Simulation summary

[DFT-PBEsol] AuNa₄Br₃ (Cmmm, no. 65): bulk modulus K = 21 GPa